Simulation summary

formula	system	functional	remark	result
borophosphosilicate glass (BPSG) with 3 B and 2 P atoms per 14 Si atoms (Si28B6P4O75 cell)	reaction B-O + NH3 → B-NH2 + H-O of one molecule with one B-O bond, at one 1.36 Å bond picked as typical, with the attacked B bonded to 3 O, and the leaving O to 1 B and 1 Si at an angle of 127° to the bond	transition-state theory on r2SCAN+rVV10	not checked against measurements; the glass is a bond-switching model; no tunnelling or back reaction	log₁₀(k_0/s⁻¹) at 900 °C, with the zero-point term absorbed into the prefactor k_0 13.8
fluorine-doped silicate glass (SiOF) with 7 at% F (Si36F8O68 supercell)	reaction Si-F + H2O → Si-OH + HF of one molecule with one Si-F bond, at one 1.58 Å bond picked as typical, with the attacked Si bonded to F at 1.58, O at 1.60, O at 1.61 and O at 1.61 Å, and the leaving F to 1 Si	transition-state theory on r2SCAN+rVV10	not checked against measurements; the glass is a bond-switching model; no tunnelling or back reaction	log₁₀(k_0/s⁻¹) at 900 °C, with the zero-point term absorbed into the prefactor k_0 13.1
methylated silica glass (SiCOH) with three Si atoms for every two methyl groups (simulation cell Si27C18O45H54)	reaction Si-CH3 + H2S → Si-SH + CH4 of one molecule with one Si-CH3 bond, at one 1.85 Å bond picked as typical, with the attacked Si bonded to 3 O and 1 C, and the leaving C to 3 H and 1 Si at angles of 108°, 112° and 113° to the bond	transition-state theory on r2SCAN+rVV10	not checked against measurements; the glass is a bond-switching model; no tunnelling or back reaction	log₁₀(k_0/s⁻¹) at 25 °C, with the zero-point term absorbed into the prefactor k_0 12.0; log10 of the first-order rate constant in s⁻¹ at 400 °C for a molecule adjacent to the bond -7.8; log10 of the reaction rate per bond in s⁻¹ at 400 °C, in equilibrium with the gas at 1 bar -13.0; log₁₀(k_0/s⁻¹) at 400 °C, with the zero-point term absorbed into the prefactor k_0 11.8; log10 of the first-order rate constant in s⁻¹ at 900 °C for a molecule adjacent to the bond 0.5; log10 of the reaction rate per bond in s⁻¹ at 900 °C, in equilibrium with the gas at 1 bar -5.3
amorphous Si40O40N18C10H14 cell representing SiOCN with 11 at.% H	reaction Si-O + NH3 → Si-NH2 + H-O of one molecule with one Si-O bond, at one 1.65 Å bond picked for a low transition state and for a low product, with the attacked Si bonded to 2 O and 2 N, and the leaving O to 2 Si at an angle of 134° to the bond	transition-state theory on r2SCAN+rVV10	not checked against measurements; the glass is a bond-switching model; no tunnelling or back reaction	log₁₀(k_0/s⁻¹) at 25 °C, with the zero-point term absorbed into the prefactor k_0 10.4; log10 of the first-order rate constant in s⁻¹ at 400 °C for a molecule adjacent to the bond 3.4; log10 of the reaction rate per bond in s⁻¹ at 400 °C, in equilibrium with the gas at 1 bar 2.0; log₁₀(k_0/s⁻¹) at 400 °C, with the zero-point term absorbed into the prefactor k_0 10.2; log10 of the first-order rate constant in s⁻¹ at 900 °C for a molecule adjacent to the bond 6.2; log10 of the reaction rate per bond in s⁻¹ at 900 °C, in equilibrium with the gas at 1 bar 3.2
hydrogenated amorphous silicon carbonitride (SiCN:H) with 39% H (modelled as Si36N22C28H54)	reaction Si-C + HBr → Si-Br + H-C of one molecule with one Si-C bond, at one 1.87 Å bond picked for a low product, with the attacked Si bonded to 1 H, 1 N and 2 C, and the leaving C to 4 Si at angles of 104°, 108° and 129° to the bond	transition-state theory on r2SCAN+rVV10	not checked against measurements; the glass is a bond-switching model; the highest of 2 saddles; no tunnelling or back reaction	log₁₀(k_0/s⁻¹) at 25 °C, with the zero-point term absorbed into the prefactor k_0 12.8; log10 of the first-order rate constant in s⁻¹ at 400 °C for a molecule adjacent to the bond 2.0; log10 of the reaction rate per bond in s⁻¹ at 400 °C, in equilibrium with the gas at 1 bar -1.4; log₁₀(k_0/s⁻¹) at 400 °C, with the zero-point term absorbed into the prefactor k_0 12.1; log10 of the first-order rate constant in s⁻¹ at 900 °C for a molecule adjacent to the bond 6.1; log10 of the reaction rate per bond in s⁻¹ at 900 °C, in equilibrium with the gas at 1 bar 1.7
amorphous As2Se3	reaction As-Se + H2O → As-OH + H-Se of one molecule with one As-Se bond, at one 2.43 Å bond picked as typical, with the attacked As bonded to 3 Se, and the leaving Se to 2 As at an angle of 98° to the bond	transition-state theory on r2SCAN+rVV10	not checked against measurements; a learned potential made the glass; no tunnelling or back reaction	log₁₀(k_0/s⁻¹) at 900 °C, with the zero-point term absorbed into the prefactor k_0 13.3
P-doped silica glass (PSG, atomic P/Si = 1/8, Si32P4O74 supercell)	reaction Si-O + NH3 → Si-NH2 + H-O of one molecule with one Si-O bond, at one 1.62 Å bond picked as typical, with the attacked Si bonded to 4 O, and the leaving O to 2 Si at an angle of 131° to the bond	transition-state theory on r2SCAN+rVV10	not checked against measurements; the glass is a bond-switching model; no tunnelling or back reaction	log₁₀(k_0/s⁻¹) at 25 °C, with the zero-point term absorbed into the prefactor k_0 11.8; log10 of the first-order rate constant in s⁻¹ at 400 °C for a molecule adjacent to the bond -2.7; log10 of the reaction rate per bond in s⁻¹ at 400 °C, in equilibrium with the gas at 1 bar -8.1; log₁₀(k_0/s⁻¹) at 400 °C, with the zero-point term absorbed into the prefactor k_0 11.4; log10 of the first-order rate constant in s⁻¹ at 900 °C for a molecule adjacent to the bond 3.2; log10 of the reaction rate per bond in s⁻¹ at 900 °C, in equilibrium with the gas at 1 bar -2.8
Si44O66 model of amorphous SiOₓ with x = 1.5	reaction Si-O + HF → Si-F + H-O of one molecule with one Si-O bond, at one 1.63 Å bond picked as typical, with the attacked Si bonded to 3 O and 1 Si, and the leaving O to 2 Si at an angle of 137° to the bond	transition-state theory on r2SCAN+rVV10	not checked against measurements; the glass is a bond-switching model; no tunnelling or back reaction	log₁₀(k_0/s⁻¹) at 900 °C, with the zero-point term absorbed into the prefactor k_0 11.9
amorphous SiC:H with a hydrogen content of 42 at.% (simulation cell Si40C44H60)	reaction Si-CH3 + NH3 → Si-NH2 + CH4 of one molecule with one Si-CH3 bond, at one 1.85 Å bond picked for a low transition state, with the attacked Si bonded to 4 C, and the leaving C to 3 H and 1 Si at angles of 105°, 111° and 116° to the bond	transition-state theory on r2SCAN+rVV10	not checked against measurements; the glass is a bond-switching model; no tunnelling or back reaction	log₁₀(k_0/s⁻¹) at 900 °C, with the zero-point term absorbed into the prefactor k_0 12.1
non-crystalline Si2N2O	reaction Si-O + H2 → Si-H + H-O of one molecule with one Si-O bond, at one 1.64 Å bond picked as typical, with the attacked Si bonded to 1 O and 3 N, and the leaving O to 2 Si at an angle of 157° to the bond	transition-state theory on r2SCAN+rVV10	not checked against measurements; a learned potential made the glass; no tunnelling or back reaction	log₁₀(k_0/s⁻¹) at 900 °C, with the zero-point term absorbed into the prefactor k_0 12.2
amorphous silicon oxycarbide with 9% C and no H (modelled as Si42C10O64)	reaction Si-C + NH3 → Si-NH2 + H-C of one molecule with one Si-C bond, at one 1.94 Å bond picked for a low transition state, with the attacked Si bonded to 3 O and 1 C, and the leaving C to 4 Si at angles of 106°, 110° and 114° to the bond	transition-state theory on r2SCAN+rVV10	not checked against measurements; the glass is a bond-switching model; no tunnelling or back reaction	log₁₀(k_0/s⁻¹) at 900 °C, with the zero-point term absorbed into the prefactor k_0 12.6
non-crystalline Na2Si2O5	reaction Si-O + H2O → Si-OH + H-O of one molecule with one Si-O bond, at one 1.57 Å bond picked for a low transition state, with the attacked Si bonded to 4 O, and the leaving O to 1 Si and 3 Na at angles of 119°, 119° and 120° to the bond	transition-state theory on r2SCAN+rVV10	not checked against measurements; a learned potential made the glass; other bonds change too; includes the molecule's move from another atom, where it may react more easily; the attacked bond doesn't fully break; no tunnelling or back reaction	log₁₀(k_0/s⁻¹) at 25 °C, with the zero-point term absorbed into the prefactor k_0 13.3; log₁₀(k_0/s⁻¹) at 400 °C, with the zero-point term absorbed into the prefactor k_0 13.0; log₁₀(k_0/s⁻¹) at 900 °C, with the zero-point term absorbed into the prefactor k_0 12.9
Si40O70 model of amorphous SiOₓ with x = 1.75	reaction Si-Si + H2O → Si-OH + H-Si of one molecule with one Si-Si bond, at one 2.29 Å bond picked for a low transition state and as typical, with the attacked Si bonded to 3 O and 1 Si, and the leaving Si to 3 O and 1 Si at angles of 100°, 109° and 120° to the bond	transition-state theory on r2SCAN+rVV10	not checked against measurements; the glass is a bond-switching model; other bonds change too; no tunnelling or back reaction	log₁₀(k_0/s⁻¹) at 900 °C, with the zero-point term absorbed into the prefactor k_0 13.5
non-crystalline HfSiO4	reaction Hf-O + NH3 → Hf-NH2 + H-O of one molecule with one Hf-O bond, at one 2.11 Å bond picked as typical, with the attacked Hf bonded to 6 O, and the leaving O to 1 Si and 2 Hf at angles of 92° and 135° to the bond	transition-state theory on r2SCAN+rVV10	not checked against measurements; a learned potential made the glass; other bonds change too; the attacked bond doesn't fully break; no tunnelling or back reaction	log₁₀(k_0/s⁻¹) at 25 °C, with the zero-point term absorbed into the prefactor k_0 14.4; log₁₀(k_0/s⁻¹) at 400 °C, with the zero-point term absorbed into the prefactor k_0 13.6; log₁₀(k_0/s⁻¹) at 900 °C, with the zero-point term absorbed into the prefactor k_0 13.5
Si44N62H26 supercell representing amorphous SiN:H with 20 at% H	reaction Si-N + CH3OH → Si-OCH3 + H-N of one molecule with one Si-N bond, at one 1.74 Å bond picked as typical, with the attacked Si bonded to 1 H and 3 N, and the leaving N to 3 Si at angles of 111° and 126° to the bond	transition-state theory on r2SCAN+rVV10	not checked against measurements; the glass is a bond-switching model; the attacked bond doesn't fully break; no tunnelling or back reaction	log₁₀(k_0/s⁻¹) at 25 °C, with the zero-point term absorbed into the prefactor k_0 14.8; log10 of the first-order rate constant in s⁻¹ at 400 °C for a molecule adjacent to the bond 5.2; log10 of the reaction rate per bond in s⁻¹ at 400 °C, in equilibrium with the gas at 1 bar -16.0; log₁₀(k_0/s⁻¹) at 400 °C, with the zero-point term absorbed into the prefactor k_0 13.7; log10 of the first-order rate constant in s⁻¹ at 900 °C for a molecule adjacent to the bond 8.5; log10 of the reaction rate per bond in s⁻¹ at 900 °C, in equilibrium with the gas at 1 bar -7.8
amorphous Si28B24N54C8H10 cell representing SiBCN with 8 at.% H	reaction Si-N + H2 → Si-H + H-N of one molecule with one Si-N bond, at one 1.97 Å bond picked for a low transition state, with the attacked Si bonded to 4 N, and the leaving N to 1 B and 3 Si at angles of 82°, 106° and 126° to the bond	transition-state theory on r2SCAN+rVV10	not checked against measurements; the glass is a bond-switching model; no tunnelling or back reaction	log₁₀(k_0/s⁻¹) at 25 °C, with the zero-point term absorbed into the prefactor k_0 9.7; log₁₀(k_0/s⁻¹) at 400 °C, with the zero-point term absorbed into the prefactor k_0 10.0; log₁₀(k_0/s⁻¹) at 900 °C, with the zero-point term absorbed into the prefactor k_0 10.0